Computed values

The (100) surface of YSc2InN4 (space group I4/mmm) (9.3 Å film) was studied in DFT (PBEsol), where its surface energy equals 1.02 J m-2.

Within DFT (PBEsol), the (100) surface plane of α-cristobalite silica (space group P4_12_12) (5.0 Å thick) is found to have a surface energy of 0.69 J m-2. As measured, SiO2 (phase not stated) has a mean surface energy of 0.287 J/m².

The (001) surface plane of rutile (titanium dioxide) (7.3 Å thick) was studied in MACE-MPA-0 (machine-learned potential), where its surface energy equals 1.44 J m-2. Experimentally, TiO2 (rutile, P42/mnm) has a mean surface energy of 2.2 J/m² (anhydrous surface).

Within BLYP, the (001) surface of AgReO4 (space group I41/a) (11.6 Å film) (remark: doubtful: it includes the strain energy of another functional's geometry) is found to have a surface energy of 0.07 J m-2.

The (010) surface of Ga2AlN3 (space group Immm) (8.3 Å film) was studied in DFT-LDA (remark: doubtful: it includes the strain energy of another functional's geometry), where its surface energy equals 1.40 J m-2.

Within DFT (PBEsol), the (0001) surface of FeCo2 (space group P-3m1) (18.2 Å film) is found to have a surface energy of 2.59 J m-2.

Within SevenNet-0+D3(BJ) (machine-learned potential), the (100) surface plane of HfSnO4 (space group Cmmm) (10.2 Å thick) is found to have a surface energy of 1.24 J m-2.

Within DFT (PBE), the (110) surface plane of niobium phosphide (space group I4_1md) (5.9 Å thick) is found to have a surface energy of 2.16 J m-2.

Within CHGNet 0.3.0 (machine-learned potential), the (100) surface plane of TiSiGe (space group C2/m) (13.7 Å thick) is found to have a surface energy of 0.84 J m-2.

Within MACE-MPA-0 (machine-learned potential), the (001) surface plane of GeSiN2O (space group P2_1) (9.6 Å thick) is found to have a surface energy of 1.41 J m-2.

Within PET-MAD-S 1.6 (machine-learned potential), the (11-20) surface plane of GaAl4As4Sb (space group R3m) (8.2 Å thick) is found to have a surface energy of 0.75 J m-2.

Within PET-OMAD-S (machine-learned potential), the (111) surface plane of AuCu3-type YIn3 (space group Pm-3m) (7.9 Å thick) is found to have a surface energy of 0.80 J m-2.